Task: estimate the DFT (LDA) result for Cu₃PbS₂Se₂ (#42).
Answer: average DOS within approximately ±0.2 eV of the Fermi level 0.537 states/eV per atom

Task: estimate the DFT (r2SCAN) result for Sr2Cu3O5 (Cmmm) (+2% biaxial strain in the (010) plane, other dimensions held).
Answer: average DOS within approximately ±0.2 eV of the Fermi level 0.320 states/eV per atom, energy relative to the unstrained structure 7.439 meV/atom and mean in-plane stress (negative in compression) 4.307 GPa

Task: estimate the WC+SOC result for L10 IrV.
Answer: average DOS within approximately ±0.2 eV of the Fermi level 1.119 states/eV per atom and mean Fermi velocity ⟨vF⟩ 4.226 10⁵ m/s

Q: What does DFT (LDA) give for Ni6N (P-31m)?
A: The average DOS within approximately ±0.2 eV of the Fermi level is 1.136 states/eV per atom.